## cubic Pd3 Rh1 (space group Pm3̄m)
MACE-MPA-0 (machine-learned potential) results
mixing energy relative to Pd and Rh in the Fm3̄m structure: 72.24 meV per atom

## trigonal N1 Ti1 W1 (space group P3m1), fixed TiWC cell
DFT (PBEsol) results
mean NN distance: 2.091 Å
N-site bond length averaged over the 6 nearest neighbours: 2.099 Å